First-principles data

| Compound | Symmetry | Case | Theory | Remark | Result |
|---|---|---|---|---|---|
| Al-doped, O-deficient anatase TiO2 (2 Al_Ti + 1 V_O in 8 f.u.) | - | one special quasirandom structure, stress-free, space group P-1, axes of the ideal anatase cell ordered a ≤ b | DFT (LDA) | not checked against measurements; the anatase cell is partly reconstructed; its symmetry isn't settled | lattice constant a 3.392 Å; lattice constant b 3.577 Å; lattice constant c 10.213 Å; volume per formula unit 30.11 Å³; largest deviation of a cell angle from 90° 13.0 degrees |
| monoclinic HfO2 | P21/c | interstitial O, charge +1, spin 1/2, about C1 symmetry | PBEsol on HSE06 geometries | - | net spin on all the Hf atoms -0.01 electrons; net spin on all the O atoms 1.01 electrons |
| first transition state in the aqueous cleavage of the Si-O bond of Si(OH)F2-OSiH3 (a cluster model of SiO2) by HF2⁻ with NH4⁺ | - | 3 further explicit waters, etchant at 1 mol/L, its parts already together, associative path; at this point: Si-F forms | B3LYP-D4/C-PCM | - | Si-O distance (bond to the leaving group) 1.622 Å; magnitude of the imaginary frequency 138 cm-1; Si-F distance (forming bond) 2.134 Å; angle between the forming bond and the bond to the leaving group 84 degrees |
| MoF4 adsorbate on Mo(321) | - | - | r2SCAN+rVV10//rev-vdW-DF2 | the same calculation in rev-vdW-DF2 missed its lab check; some starts fell apart, so it may be short-lived | adsorption energy (negative if bound) -5.53 eV; formation energy (against Mo(s), HF(g) and H2(g)) -5.53 eV |
| diffusion of the Si vacancy along the coincidence interface of C54 TiSi2(001) with Ti-terminated TiN(111) | - | 7:19 surface cell match, 4.2° rotation, TiN strained by -3.1% and -3.6%, a < b < c setting | DFT-PBEsol | the same calculation in r2SCAN missed its lab check; an idealized interface; not relaxed in its magnetic state; the interface was relaxed in a higher electronic state | segregation energy from the same defect in bulk TiSi2 (negative if bound) -1.63 eV |
| Si(100)-(2×1):F with one F per dimer atom | - | etch step (*O)(*Si)(*SiF)SiF + HF(g) → (*O)(*Si)SiF2 + *SiHF (HF breaking the Si-Si dimer bond; O inserted in one of its back bonds), A_cell = 1.18 nm² | HSE06-D3(BJ)//r2SCAN+rVV10 with a ωB97M-V cluster correction | not checked against measurements | adsorption energy before reaction (negative if bound) -0.32 eV; reaction energy (from the separated reactants to the product) -2.02 eV |
| reduced-density amorphous SiO2 | - | one Ar atom, at the bottleneck of one simulation cell, within a ring of 9 Si and 9 O, centered 2.78 Å from the nearest atom of the unperturbed glass, shortest contact Ar···O 2.93 Å | r2SCAN+rVV10 | the glass is a bond-switching model | length of the hop over the barrier 4.8 Å; largest net move of an atom of the glass in the hop over the barrier 0.1 Å; barrier of that single hop from its shallower side (at coarser settings) 0.17 eV; barrier of that single hop from its deeper side (at coarser settings) 0.18 eV |
| the gas-phase ion-pair formation e⁻ + Hf(EtCp)(NMe2)3 → Hf(NMe2)3⁺ + EtCp⁻ + e⁻ | - | - | ωB97M-V//ωB97X-D3(BJ) | not checked against measurements | thermochemical threshold energy at 0 K 8.02 eV |
| theta-CuGa2 | - | after r2SCAN structural relaxation | r2SCAN + SOC | - | mean Fermi velocity 12.7 ×10⁵ m/s |
| TiN (100), bare | - | reaction [C4H4N]* + MoO2Cl2 → Cl* + [C4H4N]MoO2Cl* at a full inhibitor layer of pyrrole (bound by pyrrole → C4H4N* + ½ H2; 3.9 per nm²), in-plane cell area 1.78 nm² | r2SCAN+rVV10 | its electronic state is in doubt; other bonds change too | reacting Mo-N distance at the transition state 2.03 Å; reacting Cl-Ti distance at the transition state 2.31 Å; reacting Mo-Cl distance at the transition state 3.53 Å |
| wet-etch step in which aqueous HF2⁻ cleaves Ge(OH)3-Cl at the Ge-Cl bond | - | microsolvated by 3 extra waters, 1 mol/L etchant, associative route | ωB97M-V/SMD//B3LYP-D4 | this method missed its lab check | gas-phase electronic part of the Gibbs energy barrier at 25 °C -139.7 kJ/mol; continuum solvation part of the Gibbs energy barrier at 25 °C 88.7 kJ/mol; zero-point part of the Gibbs energy barrier at 25 °C 10.2 kJ/mol; thermal enthalpy part of the Gibbs energy barrier at 25 °C -2.2 kJ/mol; entropic (-TΔS) part of the Gibbs energy barrier at 25 °C 58.5 kJ/mol |
| amorphous In-Ga-Zn oxide (In:Ga:Zn = 1:4:1) | - | In atom (neighbours O at 2.04, 2.11, 2.15, 2.18 and 2.22 Å; nearest metal Ga at 2.94 Å; 4.61 Å from the defect) at an O vacancy (charge +1; the missing O was bonded to 1 In and 2 Ga; nearest metals Ga at 1.7 Å, In at 2.2 Å, Ga at 2.7 Å, In at 3.4 Å and Ga at 3.4 Å) | DFT-r2SCAN | a learned potential made the glass; this form is never the stable one in HSE06 | net s spin on the atom (in its PAW sphere) 0.008 electrons; net p spin on the atom (in its PAW sphere) 0.005 electrons; net d spin on the atom (in its PAW sphere) 0.002 electrons |